We ran r²SCAN on Fe7Sn8 (P2/m) and found that its saturation magnetization is 0.71 T and its spin polarisation P(EF) is -27 %. We ran r2SCAN shifted to the HSE06 gap on potassium lutetium double phosphate (K3Lu(PO4)2) (P21/m) and found that its direct absorption edge (α = 1 μm⁻¹) is 7.79 eV, its theoretical blueshift of the absorption onset from the bandgap is 0.92 eV, its direct absorption edge (α = 10 μm⁻¹) is 8.20 eV, its direct optical absorption coefficient α at λ = 589 nm is 0.00 per μm and its maximum theoretical PV efficiency for a 0.5-micrometer-thick absorber (direct absorption only) is 0.0 %. We ran r²SCAN on Pr5Si3 (I4/mcm) and found that its mean atomic volume is 27.4 A^3/atom. When Hf8Rh2O (C2/m) is calculated with r²SCAN, the mean atomic volume is 18.8 A^3/atom. When Nb2Ir2SnGe (Pm) is calculated with r2SCAN + spin-orbit coupling, the band gap Eg including spin-orbit coupling (r2SCAN) is 0.77 eV. When HfZrPdAg (P4mm) is calculated with r²SCAN, the real part of the dielectric function at 633 nm is -0.72 and the ε2 at 633 nm is 17. We ran r²SCAN on Mg2HgS3 (Fdd2) and found that its elastic stiffness C44 is 27.9 GPa, its elastic stiffness C55 is 28.0 GPa and its elastic stiffness C66 is 10.2 GPa. We ran r2SCAN + spin-orbit coupling on V6CrGa (Amm2) and found that its μ_orb of Cr (spins ∥ c) is -0.008 Bohr magnetons and its orbital magnetic moment of chromium with spins along the b axis is -0.007 Bohr magnetons.